DFT results

Calculations on bradaczekite (NaCu<sub>4</sub>(AsO<sub>4</sub>)<sub>3</sub>) with r2SCAN+U yield a calculated lowest direct bandgap of 2.21 eV. Calculations on monoclinic CaGe<sub>5</sub>Br<sub>12</sub> [C2/m] with r2SCAN+rVV10 yield an in-plane electron effective mass of 0.32 m_0, an electron density-of-states effective mass of 1.0 m_0, an effective density of states in the conduction band at 300 K of 2.5e+19 per cm³, a ΔE to next CB of 0.64 eV, an effective hole mass of 2.2 m_0 and an effective hole mass in the layer plane of 2.0 m_0. Calculations on orthorhombic TiPdAs [Pnma] with r2SCAN meta-GGA yield a DOS at E<sub>F</sub> of 0.31 per eV per atom. Calculations on tetragonal Fe<sub>2</sub>RuGa [P4/mmm] with r2SCAN meta-GGA yield a μ<sub>0M</sub> of 1.46 T and a spin polarisation at the Fermi level of -11 %. Calculations on hexagonal Ti<sub>2</sub>Fe<sub>3</sub>Si [P6<sub>3</sub>/mmc] with r2SCAN meta-GGA yield a volume of 12.9 Å3/atom. Calculations on MnHf4(PO4)6 [R-3] with HSE06 hybrid DFT yield a calculated band-gap energy of 6.05 eV. With r2SCAN meta-GGA, we obtain for orthorhombic Ag<sub>2</sub>SnSiS<sub>4</sub> [Pmn2<sub>1</sub>] a mean net atomic charge of Ag from Bader analysis of 0.45 e, a mean net atomic charge of Sn from Bader analysis of 1.11 e, a mean net atomic charge of Si from Bader analysis of 2.66 e and a mean net atomic charge of S from Bader analysis of -1.17 e. Calculations on orthorhombic CsTmCdTe<sub>3</sub> [Cmcm] with r2SCAN+rVV10 yield a formation energy from the elements of -1.28 eV atom⁻¹. Calculations on Mn4GaSe8 [F-43m] with r2SCAN meta-GGA yield a stiffness coefficient c<sub>11</sub> of 72.5 GPa, a stiffness coefficient c<sub>12</sub> of 40.3 GPa and a stiffness coefficient c<sub>44</sub> of 32.7 GPa. With r2SCAN meta-GGA, we obtain for Hf3Zr3FeBi2 [P-62m] a logarithmic derivative of the magnetic moment with respect to volume of 1.92 and a bulk modulus (K) of 110 GPa. With r2SCAN meta-GGA, we obtain for orthorhombic Ti<sub>3</sub>Ir<sub>4</sub>Al [Pmma] an average interband ε₂ between 800 and 2500 nm of 30. Calculations on La4Bi2AsP [P2/m] with r2SCAN+rVV10 (remark: metallic, and in good metals electrons carry most of the heat) yield a ratio of bulk modulus to shear modulus of 1.72, a longitudinal speed of sound of 4.00 km/s, a transverse sound velocity of 2.29 km/s, an average sound speed v<sub>avg</sub> of 2.54 km/s, a T<sub>D</sub> of 238 K and a κ<sub>min</sub> of 0.47 W m-1 K-1. With r2SCAN+rVV10, we obtain for tetragonal NaSrAcCl<sub>6</sub> [P4<sub>2</sub>nm] a principal EFG component V<sub>zz</sub> at the Na site of 0.158 ×10²¹ V/m², a quadrupole asymmetry parameter for sodium of 0.56, a magnitude of the Na quadrupole coupling constant of 0.397 MHz, a position of the highest-frequency peak in the sodium NQR spectrum of 0.209 MHz, a principal EFG component V<sub>zz</sub> at the Sr site of 2.63 ×10²¹ V/m² and a quadrupole asymmetry parameter for strontium of 0.46. Calculations on orthorhombic LaIrAs<sub>2</sub> [Cmcm] with HSE06 hybrid DFT yield a calculated E<sub>g</sub> (with SOC) of 0.00 eV. With r2SCAN meta-GGA, we obtain for the Mössbauer signal from 193Ir nuclei in rhombohedral CeIr<sub>3</sub> [R-3m] a mean isomer shift δ with respect to metallic iridium of 1.05 mm/s. With HSE06 hybrid DFT, we obtain for rhombohedral Sc<sub>2</sub>(SeO<sub>3</sub>)<sub>3</sub>·3H<sub>2</sub>O [R3c] a calculated lowest direct bandgap of 6.31 eV and a calculated E<sub>g</sub> (with SOC) of 6.30 eV.